Simulation summary

Al2As3Ga (#71), (001) surface plane, 22.4 Å slab | r2SCAN | D(E) averaged from about 0.2 eV below to about 0.2 eV above E_F: 0.408 states/eV per atom
Ge9Si2Sn (#156), Sn-site Bi, 1 in every 4 substituted | PET-OMat-S (machine-learned potential) | substitution energy E_sub: 0.7 eV
BiSSbTe2 (#160) | PBE | calculated maximum gap around the Fermi energy: 0.410 eV | calculated HOMO-LUMO energy gap ΔE_HL: 0.410 eV
theta-Al2O3, (100) surface plane, 5.8 Å slab | HSE06 | conduction band minimum below the vacuum level: 2.3 eV; vs experiment: Al2O3 (amorphous): electron affinity 3 eV
AgS3Ta (#63), (110) surface plane, 9.7 Å slab | r2SCAN | mean nearest-neighbour (NN) spacing: 2.433 Å | slab thickness between the outermost nuclei: 9.440 Å | closest atom–atom distance: 2.286 Å
LiAgF2 (Pmn21), (100) surface, 9.4 Å film | PBEsol | calculated E_g (direct): 1.618 eV
CNbV (#156), (11-20) surface plane, 4.5 Å slab | r2SCAN | γ_surf: 3.2 J m⁻²
CsRbAgSbCl6 (F-43m) | PBEsol | mean electronic dielectric constant ε_∞: 4.794 | n_avg (long-wavelength limit, mean over directions): 2.189 | Δn (n_e − n_o): 0.000
K2Ba3Sr2Ca (R3m) | LDA (remark: doubtful: it includes the strain energy of another functional's geometry) | E_mix (ref. K2Ba3Sr3 and K2Ba3Ca3, both R3m): 6.568 meV atom⁻¹
WMo6 (C2/m), (110) surface, 8.7 Å film | PBE | D(E) averaged from about 0.2 eV below to about 0.2 eV above E_F: 0.945 states/eV per atom
CdMg2S3Se3Zn3 (#157) | PBE | density ρ: 4.013 g/cm³ | mean nearest-neighbour (NN) spacing: 2.463 Å | length of lattice vector a: 7.010 Å | unit-cell parameter c: 6.711 Å | average distance from Mg to its 4 nearest neighbors: 2.512 Å | average distance from Cd to its 4 nearest neighbors: 2.604 Å
NbO6Sr2Ti (#87), (100) surface plane, 8.5 Å slab | PBE | mean nearest-neighbour (NN) spacing: 2.051 Å | slab thickness between the outermost nuclei: 7.694 Å | closest atom–atom distance: 1.788 Å
GeHfO4 (#7) | MACE-MPA-0+D3(BJ) (machine-learned potential) | formation energy: -2.8 eV per atom
Ge2Sb2Te5 (#8) | PBE (remark: doubtful: it includes the strain energy of another functional's geometry) | formation energy: -0.1 eV per atom; vs experiment: Ge2Sb2Te5 (layered tetradymite-like, P-3m1): formation enthalpy -96.16 kJ/mol, or -0.1107 eV/atom (298 K, silver-saturated, extrapolated from 455-505 K, EMF of galvanic cells)
MgO2Zn (#8), O-site N (site 1 of 8), 1 in every 16 substituted | PBE | calculated maximum gap around the Fermi energy: 1.003 eV | calculated HOMO-LUMO energy gap ΔE_HL: 0.217 eV; vs experiment: Mg0.5Zn0.5O (alloy): band gap 4.5 eV (film, metastable solid solution)
NbS4Sn (#10) | optB88-vdW | K_0: 38 GPa
KTiSe2 (R3m) | PBE (remark: doubtful: it includes the strain energy of another functional's geometry) | formation energy: -1.2 eV per atom
Ge2MgO6Zn (#15) | PBE+D3 (remark: doubtful: it includes the strain energy of another functional's geometry) | E_mix (ref. MgGeO3 and ZnGeO3, both C2/c): -10.68 meV atom⁻¹
2H-S2W, W-site Fe, 1 in every 8 substituted | rVV10 | length of lattice vector a: 3.216 Å | unit-cell parameter c: 12.40 Å | mean distance between the dopant and its 6 nearest neighbours: 2.372 Å | change in cell volume per atom: -0.437 %
AlN6Sc5 (#12), N-site O (next to 6 Sc), 1 in every 12 substituted | PBE | substitution energy E_sub: -2.9 eV
GeO16SiSn6 (#47) | rigid-ion Morse (force field) | V/N: 11 A^3/atom
BrClTi (#129), (100) surface plane, 6.9 Å slab | PBE | conduction band minimum below the vacuum level: 3.5 eV
Ca4GeSi (#123), (101) surface plane, 16.4 Å slab | PBE0@PBE | conduction band minimum below the vacuum level: 1.7 eV
LiNaSe2 (#156) | PBE | formation energy: -0.8 eV per atom